DFT results

Compound	Theory	Remark	Bond dissociation energy D_0 [eV]
unimolecular gas-phase decomposition of Co(NO) to Co + NO	CCSD(T)//ωB97X-D3(BJ)	not checked against measurements; a ground state's spin is unsure; lacks the spin-orbit correction	1.28